DFT results

We ran DFT-PBEsol on monoclinic CdHgS4Tl4 in P2/m, no. 10 and found that its formation energy from the elements is -0.24 eV/atom. We ran DFT-r2SCAN on Hf6AlGaN in P3m1 and found that its formation energy from the elements is -0.62 eV/atom. When monoclinic ordered SnSe0.75Te0.25 in Pm, no. 6 is calculated with rev-vdW-DF2, the formation energy from the elements is -0.42 eV/atom. When tetragonal GeNi3Pd3Si5 in P4mm, no. 99 is calculated with SCAN (remark: doubtful: it includes the strain energy of another functional's geometry), the formation energy from the elements is -0.43 eV/atom. We ran PET-OMAD-S (machine-learned potential) on TaIr3Al2 in P63/mmc and found that its formation energy from the elements is -0.74 eV/atom. When TaSnSi6C4Ge4 in Amm2 is calculated with DFT-r2SCAN, the formation energy from the elements is 0.33 eV/atom. When pyrochlore O7Sc2Si2 is calculated with MACE-MPA-0 (machine-learned potential), the formation energy from the elements is -3.24 eV/atom. When trigonal Al2Fe3Si in P-3m1, no. 164 is calculated with DFT-r2SCAN, the formation energy from the elements is -0.20 eV/atom. When rhombohedral Mo2PtSe3Te3 in R3, no. 146 is calculated with TM (remark: doubtful: it includes the strain energy of another functional's geometry), the formation energy from the elements is -0.16 eV/atom. We ran PET-OMat-S (machine-learned potential) on monoclinic FeS2Se2W in C2/m, no. 12 (remark: doubtful: it includes the strain energy of another functional's geometry) and found that its formation energy from the elements is -0.30 eV/atom. We ran r2SCAN+SOC on Ba3HfZr2P6 in C2/m and found that its formation energy from the elements is -1.35 eV/atom. When rhombohedral C3Nb2Ti2 in R-3m, no. 166 is calculated with PET-OMat-S (machine-learned potential), the formation energy from the elements is -0.64 eV/atom.